* graphite(0001), one impact of a neutral 5 eV Ar atom, incident at 60° from the normal, on a line that passes 1.79 Å from C at the top and 1.37 Å from C at the top, slab at 0 K: r2SCAN molecular dynamics (remark: not checked against measurements; the total energy wasn't well conserved; the error in the total energy is over a tenth of the energy lost; one trajectory, not a mean) kinetic energy of the reflected Ar 3.81 eV, share of its energy that the reflected Ar keeps 76.2 %
* anatase TiO2 with 1 Ca for Ti and 2 Ta for Ti in 8 formula units, lowest arrangement found, stress-free, space group P1, the ideal anatase cell's axes a ≤ b, single domain at 0 K and fixed strain: r2SCAN+rVV10 with PBEsol's Born charges and ε∞ (remark: this method missed its lab check; the field probably drives it into or near another form; the cell is polar, so this may be a frozen ferroelectric's response) permittivity between fields of ±1 MV/cm (along b) 82.5, polarization induced by 1 MV/cm (along b, in the stiffer sense) 4.52 μC/cm², energy density stored at 1 MV/cm (along b, in the stiffer sense) 2.25 J/cm³, polarization induced by 1 MV/cm (along b, in the softer sense) 9.91 μC/cm², energy density stored at 1 MV/cm (along b, in the softer sense) 6.54 J/cm³